r2SCAN run on Mg2RhPt (Fm-3m) finished: electrical resistivity of a square nanowire 8 nm wide at 300 K (r2SCAN) = 16.8 uOhm cm
r2SCAN run on AuCl (I41/amd) finished: effective mass of electrons = 0.26 m_0
r2SCAN run on hcp platinum hydride finished: calculated energy gap = 0.00 eV
r2SCAN run on MgAuIn4 (P4/nbm) finished: magnetic moment per atom = 0.00 μB/atom